r²SCAN+D4 predicts that monoclinic PtHf2N2Br4 (space group C2/m) has a magnetic moment per atom of 0.00 μB per atom.
DFT-r2SCAN predicts that SrCdBiH (space group P3m1) has a magnetic moment per atom of 0.00 μB per atom.
DFT-r2SCAN predicts that tetragonal TbNi2As2 (space group I4/mmm) (remark: 4f moments left out) has a magnetic moment per atom of 0.00 μB per atom.
DFT-PBEsol predicts that monoclinic CaP5 (space group P21/m) has a magnetic moment per atom of 0.00 μB per atom.
DFT-r2SCAN gives rhombohedral KNaNb2O6 (KNN) (space group R3) a magnetic moment per atom of 0.00 μB per atom.
r²SCAN+rVV10 predicts that Cs2PdCl5 (space group P4/mmm) has a magnetic moment per atom of 0.00 μB per atom.
r²SCAN+rVV10 predicts that tetragonal K4Ba2Bi2O (space group I4/mmm) has a magnetic moment per atom of 0.00 μB per atom.
DFT-HSE06 gives tetragonal HgTh2N2S2 (space group P42/nmc) a magnetic moment per atom of 0.00 μB per atom.
DFT-r2SCAN gives hexagonal SmHg2 (space group P6/mmm) (remark: 4f moments left out; the magnetic order is undecided) a magnetic moment per atom of 0.07 μB per atom.
DFT-r2SCAN gives CsAgHg3O4 (space group P-421m) a magnetic moment per atom of 0.00 μB per atom.
DFT-r2SCAN gives KAcO2 (space group P63/mmc) a magnetic moment per atom of 0.00 μB per atom.
DFT-r2SCAN gives orthorhombic La2CuGe6 (space group Amm2) a magnetic moment per atom of 0.00 μB per atom.
r²SCAN+rVV10 gives alpha-calcium pentafluoroaluminate a magnetic moment per atom of 0.00 μB per atom.
r²SCAN+rVV10 predicts that tetragonal CsCuF4 (space group P4/mmm) has a magnetic moment per atom of 0.00 μB per atom.
DFT-r2SCAN predicts that orthorhombic Rb2Se3 (space group Cmc21) has a magnetic moment per atom of 0.00 μB per atom.
DFT-r2SCAN gives hexagonal RaCO3 (radium carbonate) (space group P63mc) a magnetic moment per atom of 0.00 μB per atom.
DFT-r2SCAN gives monoclinic Cs2RbBiF6 (space group P21/c) a magnetic moment per atom of 0.00 μB per atom.
DFT-r2SCAN predicts that hexagonal GdIrH2 (space group P63/mmc) (remark: the magnetic order is undecided) has a magnetic moment per atom of 1.75 μB per atom.
r²SCAN+rVV10 gives monoclinic Cs2TeI2Cl4 (space group C2/m) a magnetic moment per atom of 0.00 μB per atom.
DFT-r2SCAN predicts that monoclinic Ge2Se3Cl2 (space group Cm) has a magnetic moment per atom of 0.00 μB per atom.
DFT-r2SCAN gives orthorhombic K9Ca3Rh4Si4 (space group Fmmm) a magnetic moment per atom of 0.00 μB per atom.
DFT-r2SCAN gives hexagonal NaTaW2S6 (space group P-62m) a magnetic moment per atom of 0.00 μB per atom.
r²SCAN+rVV10 predicts that hexagonal TlScTe2 (space group P63/mmc) has a magnetic moment per atom of 0.00 μB per atom.
rev-vdW-DF2 gives monoclinic InCl3 (indium(III) chloride) (space group C2/m) a magnetic moment per atom of 0.00 μB per atom.